Crystal & Symmetry & Theory & Result \\
\hline
ordered Mg$_{2}$Ge$_{0.5}$Si$_{0.5}$O$_{4}$ & #82 & rigid-ion Morse (force field) & atomic volume 12.0 Å3/atom \\
LiBaP & #187 & GW (G0W0 from PBE) & calculated energy gap 1.24 eV \\